Calculated properties

PET-OMat-S+D3(BJ) (machine-learned potential) gives HfZrCl8 (P2) a cell volume per atom of 27.5 Å³ per atom.

r2SCAN predicts that Al8CaCu4 (I4/mmm) has a ΔH_f of -0.29 eV atom⁻¹.

PBEsol predicts that chalcopyrite BeGeN2 has a C13 of 139.5 GPa, a C33 of 343.1 GPa, a C44 of 196.0 GPa, a ν_H of 0.210, a polycrystalline longitudinal sound velocity of 8.939 km/s and a S-wave velocity of the polycrystalline material of 5.416 km/s.

vdW-DF predicts that As substituting for S (next to 2 Au) in LaAuS2 (Pc) (1 in 16) (remark: doubtful: it includes the strain energy of another functional's geometry) has a substitutional energy of 1.96 eV.

MACE-MPA-0 (machine-learned potential) predicts that AlCrPt2 (P4/mmm) has a K_0 of 204 GPa.

PBEsol gives BaMnO6Pt (P312) a C44 of 33.45 GPa, a highest spin magnetic moment among all atomic sites of 1.697 Bohr magnetons, a ν_H of 0.336, a polycrystalline longitudinal sound velocity of 4.848 km/s, a S-wave velocity of the polycrystalline material of 2.410 km/s and a θ_D from elastic constants of 333.6 K.

r2SCAN+rVV10 gives Ca substituting for Co in delafossite PdCoO2 (R-3m) (1 in 7) a substitutional energy of -1.36 eV.

r2SCAN predicts that Se substituting for Sb in BaMg2Sb2 (C2/c) (1 in 16) (remark: doubtful) has a M_tot per cell of 0.995 Bohr magnetons.